Computed values

Task: estimate the RPBE//r2SCAN+rVV10 result for the reaction Sc* + 3 F* + 3 Hacac(g) → Sc vacancy + Sc(acac)3(g) + 3 HF(g) at a top Sc atom (originally bonded to 5 F) on ScF3(100) at its fivefold site (1.62 nm² cell) (remark: r2SCAN+rVV10 missed its lab check on which materials etch; the vacancy's form may be peculiar to r2SCAN+rVV10).
Answer: overall energy of reaction per atom etched 4.25 eV

Task: estimate the ωB97M-V//ωB97X-D3(BJ) result for the RuO2H + H⁻ channel of DEA to gaseous RuO2H2 (remark: not checked against measurements).
Answer: minimum energy thermochemically required for the reaction at 0 K 2.19 eV

Task: estimate the rev-vdW-DF2 result for atomic boron overlayer on the nickel (111) surface (0.85 nm² cell) (remark: not checked against measurements).
Answer: E_form per adsorbate (mean, 1.2 nm⁻², reference states BH3(g), H2(g)) -1.13 eV and E_form per adsorbate (mean, 23.6 nm⁻², reference states BH3(g), H2(g)) -1.11 eV

Task: estimate the r2SCAN-D4//ωB97X-D3(BJ) result for the gas-phase ion-pair formation e⁻ + Rh(hfac)(CO) → Rh(hfac)⁻ + CO⁺ + e⁻ (hfac: hexafluoroacetylacetonato) (remark: not checked against measurements).
Answer: minimum energy thermochemically required for the reaction at 0 K 14.41 eV

Q: What does r2SCAN+rVV10 on rescaled r2SCAN geometries give for the fluorine interstitial in aluminum (Fm-3m) (most stable site, F next to 4 Al, F taken from HF with release of H2) (remark: not checked against measurements)?
A: The E_sol (no ZPE) is 0.60 eV and the solution energy including r2SCAN zero-point energy is 0.52 eV.

Q: What does rev-vdW-DF2 give for free-standing 2H-MoS2 monolayer with an adsorbed O atom (remark: not checked against measurements)?
A: The neutral defect formation energy referenced to O2 gas is -0.57 eV.

Q: What does non-spin-polarized r2SCAN+rVV10//rev-vdW-DF2 give for the reaction cyclo[CH2CH2CH2CH2CH]* → cyclo[CH2CH2CH2CHCH]* + H* on MnP-type RhSi(011) (remark: the same calculation in rev-vdW-DF2 missed its lab check; these minima needn't be the lowest)?
A: The forward Eb with the local minimum just ahead of the TS on the path as initial state is 1.202 eV and the reverse barrier height measured from the first local minimum past the saddle point is 0.302 eV.

Q: What does LAK ΔSCF on r2SCAN geometries give for an O atom (bonded to 4 Hf at 2.10 to 2.35 Å; 3.9 Å into the monoclinic HfO2(010) from the electrode's outer plane) in a stack of monoclinic HfO2(010) between W(110) electrodes (remark: atoms' shifts narrowly missed their lab check; one small model of the interface; the shift's zero is unsure by a few tenths of an eV)?
A: The ΔEB(O 1s) relative to the m-HfO2(010) average taken 3–5.5 Å from the metal electrode is 0.26 eV.

Task: estimate the TASK result for interstitial O near the interface of amorphous HfO2 on amorphous InGaZnO4 (3.9 Å into the amorphous HfO2 from interface 1, bonded to 3 Hf + 1 O at charge +2, bonded to 3 Hf at charge -2) (remark: one site in one model; a metastable level in HSE06; the glass itself may hold the carrier; not converged with the cell's size; the same calculation in HSE06 missed its lab check).
Answer: E(+1/0) − EV, with EV of amorphous InGaZnO4 0.87 eV and E(0/-1) − EV, with EV of amorphous InGaZnO4 1.92 eV

Q: What does B2GP-PLYP-D3(BJ)//ωB97X-D3(BJ) give for the gas-phase dissociative electron attachment e⁻ + InMe2(SiCl3) → InMe(SiCl3)⁻ + CH3 (remark: not checked against measurements)?
A: The minimum energy thermochemically required for the reaction at 0 K is 0.16 eV.

Q: What does CCSD(T)//ωB97X-D3(BJ) give for the gas-phase ion-pair formation e⁻ + Mg(OH)(OEt) → Mg(OEt)⁺ + OH⁻ + e⁻ (remark: not checked against measurements)?
A: The minimum energy thermochemically required for the reaction at 0 K is 10.22 eV.

Q: What does r²SCAN give for Pb on Hf's site in monoclinic HfO2 (P21/c) (net spin 0 μB at charge 0 and 1 μB at charge -1) (remark: one charge is never the lowest (negative U); this method missed its lab check)?
A: The (0/-1) defect level above the top of the valence band is 2.56 eV and the (0/-1) defect level below the bottom of the conduction band is 2.03 eV.

Q: What does rev-vdW-DF2 give for Ta(NMe2)5 adsorbed on bare CoSi2(111), ending in a Si-Co-Si trilayer (coverage 0.91 per nm², reacted: split into TaC8H24N4 (on Co and Si) and C2H6N (on Si), 1 Ta-N bond opened) (remark: not checked against measurements; other products may be lower)?
A: The reactive adsorption energy from the gas (negative if exothermic) is -1.16 eV.

Q: What does optB86b-vdW on r2SCAN geometries give for a sodium atom occupying a silicon lattice site in nickel monosilicide (Pnma) (remark: not checked against measurements)?
A: The dissolution energy of Na with elemental bulk Na and Si as reference states is 2.00 eV.

Task: estimate the B3LYP-D4/C-PCM result for the first transition state in the aqueous cleavage of the Si-O bond of Si(OPO(OH)2)(OSiH3)2-OSiH3 (a cluster model of SiO2) by HF2⁻ (3 further explicit waters, etchant at 1 mol/L, associative path; at this point: Si-F forms and H transfer).
Answer: Si–O distance to the leaving group 1.623 Å, imaginary frequency magnitude 139 1/cm, incipient Si–F bond length 2.264 Å and angle θ between the incipient bond and the bond to the leaving group (LG) 80 °

Task: estimate the B3LYP-D4/C-PCM result for the first transition state in the aqueous cleavage of the Si-O bond of Si(OH)F2-OH by F⁻ (3 further explicit waters, etchant at 1 mol/L, associative path; at this point: Si-F forms).
Answer: Si–O distance to the leaving group 1.621 Å, imaginary frequency magnitude 110 1/cm, incipient Si–F bond length 2.325 Å and angle θ between the incipient bond and the bond to the leaving group (LG) 84 °

Q: What does HSE06-D3(BJ)//r2SCAN+rVV10 give for the reaction Mo(CO)6 → Mo(CO)5* + CO on a-SiO2 with a Si-CH3 coverage of 4.1 nm⁻² (1.45 nm² cell) (remark: not checked against measurements; may include the release of crowding strain; one patch of a glass that a learned potential made; the slab may have a lower form)?
A: The ΔE, separated reactants → adsorbed products is 0.36 eV, the E(separated products) − E(separated reactants) is 0.58 eV and the byproduct desorption energy, E_des is 0.22 eV.

Task: estimate the r2SCAN+rVV10 result for a free-standing (100) film of 6 cation layers cut from polar orthorhombic (Pca21) ZrO2 (polar axis c, at +3% biaxial strain, bare) (remark: not checked against measurements; it may have no barrier to the lower form; only metastable).
Answer: mean M–(μ_2-O) bond distance on the face with the lower vacuum energy level 1.98 Å, average Bader charge of O bonded to 2 cations at the surface with the lower vacuum level -1.22 e, mean M–(μ_3-O) bond distance on the face with the lower vacuum energy level 2.16 Å and average Bader charge of O bonded to 3 cations at the surface with the lower vacuum level -1.36 e

Q: What does r2SCAN+rVV10//rev-vdW-DF2 give for an adlayer of CH3CH(CH2)CH3 on the Al termination of Al3Ti(110) (1.4 nm² cell) (remark: not checked against measurements; at best metastable in rev-vdW-DF2; may be far too high, as forms that rebuild the surface were set aside)?
A: The E_form per adsorbate (mean, 6.4 nm⁻², reference states CH4(g), H2(g)) is 3.49 eV.

Q: What does r²SCAN give for N_O in amorphous In-Ga-Zn-O (In:Ga:Zn = 3:1:2) (at an O site originally bonded to Ga at 1.88 Å, Zn at 2.01 Å, In at 2.10 Å, In at 2.16 Å) (remark: a learned potential made the glass; not checked against measurements, and a related check on crystals missed; one site in one model; may include the glass's own relaxation)?
A: The (+1/-1) defect level above the top of the valence band is 0.69 eV.

Task: estimate the LAK on r2SCAN geometries result for an In atom (bonded to 6 O; 3.57 Å from the defect) at interstitial H (charge -1; as a hydroxyl; nearest metals Ga at 2.5 Å, In at 2.6 Å, In at 2.8 Å, In at 2.8 Å and In at 3.1 Å) in low-density a-InGaZnO4 (ρ = 5.24 g/cm³) (remark: such values missed their lab check, which had only other elements; a learned potential made the glass; metals trap two of the electrons, and in HSE06 such forms are almost never as stable as charge +1; the sign means little, as η is near 1).
Answer: ¹¹⁵In C_Q 186 MHz

Q: What does rev-vdW-DF2 give for the reaction Cu(acac)2* → Cu(acac)* + acac* on Al-terminated θ-CuAl2(001) precovered with 10.9 O per nm² (1.83 nm² cell, acac: acetylacetonate) (remark: this method missed its lab check on clean surfaces' barriers; the layer has a lower arrangement that the search missed; the surface itself rearranges; counts from the reactant's rearranged layer; the top may be too high, as its layer is in a higher form than the reactant's; only an estimate, as no saddle converged; further bonds break past the saddle)?
A: The transition-state energy relative to the gas-phase reactant is -4.05 eV.

Task: estimate the LAK on r2SCAN+rVV10 geometries result for 2H-MoSe2 (P63/mmc) with Nb on 12.5% of the Mo sites (2.0×10²¹ cm⁻³) (bulk layered crystal, periodic array of neutral dopants, at the undoped r2SCAN+rVV10 lattice, no spin-orbit coupling) (remark: not checked against measurements).
Answer: dopant-induced shift of the lowest split conduction-band-edge level in the minority spin channel 0.090 eV, spectral weight (SW) of the lowest-energy minority-spin level arising from CBM splitting 82 %, change in energy with doping of the next-to-lowest level split from the bottom of the conduction band, for minority spin 0.200 eV and share of the conduction-band-edge spectral weight in its second-lowest split component (minority spin) 11 %

Task: estimate the r2SCAN+rVV10 result for Sr-substituted polar orthorhombic ZrO2 with Sr on 3.12% of cation sites and 1.56% of the O sites vacant to compensate it ((111) film at -2% biaxial strain, one quasi-random Zr31SrO63 cell).
Answer: density 6.102 g/cm³ and effective polar phonon frequency ω_eff 312 1/cm

Q: What does scalar-relativistic ωB97M-V give for a single gas-phase pair of neutral He and Ru atoms (lowest electronic state found, relative to the separate atoms) (remark: not checked against measurements)?
A: The interaction energy at a separation of 1.3 Å is 3.333 eV, the interaction energy at a separation of 1.4 Å is 2.031 eV, the interaction energy at a separation of 1.5 Å is 1.295 eV, the interaction energy at a separation of 1.6 Å is 0.898 eV, the interaction energy at a separation of 1.8 Å is 0.672 eV and the interaction energy at a separation of 2 Å is 0.427 eV.

Q: What does r²SCAN give for a Si dangling bond (backed by two Si and one O) near the interface of SiO2 on Si0.75Ge0.25(001) strained to Si (0.7 Å into the Si0.75Ge0.25 from interface 2, total charge 0, reaction: Si-H + H′2 → Si-H′ + HH′) (remark: one path at one site in one model; the same calculation in HSE06 missed its lab check)?
A: The EIS − [E(neutral passivated site) + E(H2, gas)] is 0.73 eV and the transition-state energy ETS referenced to the isolated neutral passivated dangling bond and H2(g) is 2.20 eV.

Q: What does scalar-relativistic r2SCAN give for a single gas-phase pair of neutral Cs and Hg atoms (lowest electronic state found)?
A: The splitting between the two lowest-energy electron configurations found (R = 3.75 Å) is 0.66 eV.

Task: estimate the optB88-vdW//rev-vdW-DF2 result for CO adsorbed on Rh(111) precovered with 9.9 AlCl per nm² (1.01 nm² cell) (remark: the same calculation in rev-vdW-DF2 missed its lab check on clean surfaces; the layer rearranges into a higher form than its reference, and a lower one may exist; an adsorbed state may be short-lived).
Answer: adsorption energy (negative values indicate binding) -0.27 eV and change in adsorption energy relative to the clean surface (positive = weaker binding) 1.73 eV

Q: What does HSE06 on r2SCAN+rVV10 geometries give for a substrate-free Hf0.5Zr0.5O2 film with a thickness of 6 cation layers, cut parallel to the (101) plane of the polar Pca21 crystal (polar axis c, Hf and Zr in alternate planes, with 1 × (F⁻ added on the positive face and O replaced by F on the negative face) per 37 Å² cell) (remark: this method missed its lab check; the k-mesh can miss a band edge)?
A: The ionisation energy I from bulk Ev at the surface with positive bound charge is 8.03 eV and the ionization energy from the bulk VBM at the negative polar surface is 8.32 eV.

Task: estimate the CCSD(T)//ωB97X-D3(BJ) result for cleavage of the CoO–Cl bond in gas-phase CoOCl (remark: not checked against measurements; some of this molecule's thresholds have a large triples correction).
Answer: bond dissociation energy D_0 4.03 eV

Task: estimate the HSE06 ΔSCF on r2SCAN+rVV10 geometries result for a surface Ga atom (bonded to 4 N; 2.5 Å below the surface's top heavy atom; one of 6 alike) of GaN(10-10), with one F on each top Ga and one H on each top N (remark: its lab check passed, but had no case like this).
Answer: Ga 2p3/2 binding energy shift relative to the substrate peak 0.30 eV

Task: estimate the B3LYP-D4/C-PCM result for the second transition state in the aqueous cleavage of the Si-O bond of Si(OH)3-OSi(OH)3 (a cluster model of SiO2) by acid hydrolysis with H3O⁺ (2 further explicit waters, etchant at 1 mol/L, associative path; at this point: Si-O breaks and H transfer).
Answer: Si–O distance to the leaving group 2.224 Å and imaginary frequency magnitude 126 1/cm